First-principles data

Task: estimate the TASK result for a (10-10) film of PdAuSb2 (about 15 Å thick, with Bi for the outermost Sb).
Answer: electron work function 3.84 eV

Task: estimate the r2SCAN+SOC result for NbTi₂Mg(110) surface (P4/mmm, no. 123) (11.7 Å slab).
Answer: electron work function 4.27 eV

Task: estimate the r²SCAN result for a (10-10) slab of Zn₂Ni₂NbTi (~15 Å thick, outermost Ni replaced by Co) (remark: doubtful).
Answer: electron work function 4.69 eV

Task: estimate the rVV10 result for a 2D form of SnVSe₄ (C2/m, no. 12) (layer number N = 1).
Answer: electron work function 5.57 eV

Q: What does mBEEF give for Ga₂Ru(001) surface (Fddd, no. 70) (13.0 Å slab)?
A: The electron work function is 4.52 eV.

Task: estimate the LDA result for a neutral Pd vacancy in a sheet of PdGeSe4 (36-atom cell).
Answer: electron work function 5.91 eV

Task: estimate the r²SCAN result for Zn₃Pd(100) surface (I4/mmm, no. 139) (7.4 Å slab).
Answer: electron work function 4.42 eV

Task: estimate the r²SCAN result for TiNb₃C₂Ge₂(11-20) surface (P3m1, no. 156) (7.9 Å slab).
Answer: electron work function 3.94 eV